Computed values

tetragonal BaBiI3Sr2 in P4/mmm, no. 123, (210) slab by r2SCAN → specific surface energy 0.33 J m⁻²
chalcopyrite AlCuTe2 by HSE06 → calculated direct band gap 2.22 eV, density 5.19 g/cc, decomposition energy (negative if stable) -71 meV per atom [experimental value: band gap 2.06 eV (approximate), density 5.5 g/cm³ (chalcopyrite)]